First-principles data

rhombohedral CdHgZn3Te5 (cadmium mercury zinc telluride) (R3m), (11-20) surface, 8.8 Å film by PET-OMat-S (machine-learned potential) => specific surface energy 0.16 J/m²
rhombohedral Bi2SbTe(11-20) slab (R-3m), 13.8 Å film by DFT-PBEsol => specific surface energy 0.33 J/m²
monoclinic MnReAu2Ga4 intermetallic (C2/m) by DFT-PBEsol => total magnetic moment per atom 0.41 μ_B/atom
TaNbMo6 (P4/mmm), neutral Nb-on-Mo antisite (site 3 of 3), 32-atom cell, from the pure elements by rev-vdW-DF2 (remark: doubtful: it includes the strain energy of another functional's geometry) => formation enthalpy 0.10 eV
1T-TaS2, two-dimensional structure, 1 layer by vdW-DF-cx => density of states within about 0.2 eV of the Fermi energy 0.554 states/eV per atom
trigonal V6Ge2P (P31m) by DFT-r2SCAN => cell parameter a 6.660 Å, cell length c 3.128 Å
rhombohedral Te4O9 (R-3), substitutional Ti impurity at the Te site (6-fold site), 1 in 8 by r2SCAN+rVV10 => theoretical largest spacing between adjacent energy levels near the Fermi level 2.777 eV, theoretical HOMO-LUMO gap 0.000 eV
rhombohedral V2Ti2C3N (R-3m) by PBEsol+DMFT => maximum PM-phase persistent d-shell moment 0.121 Bohr magnetons, largest instantaneous d-shell magnetic moment 1.735 Bohr magnetons
monoclinic ordered AlP0.5As0.5 (C2/m), neutral vacancy on the P sublattice, 32-atom cell, from the pure elements by r2SCAN+SOC (remark: doubtful: it includes the strain energy of another functional's geometry) => formation enthalpy 2.00 eV
tetragonal Ba2Ag3ZnAl4 intermetallic (P-4m2), neutral Ag antisite on the Al site (site 1 of 3), 40-atom cell by DFT-HSE06 => density of states within about 0.4 eV of the Fermi energy 0.510 states/eV per atom
Ni (R-3m), neutral H interstitial, 27-atom cell, from the pure elements by DFT-HSE06 (remark: doubtful: it includes the strain energy of another functional's geometry) => formation enthalpy -0.40 eV
La2Zr2O7 (Fd-3m) by DD-RSH-CAM => theoretical largest spacing between adjacent energy levels near the Fermi level 6.880 eV, theoretical HOMO-LUMO gap 6.880 eV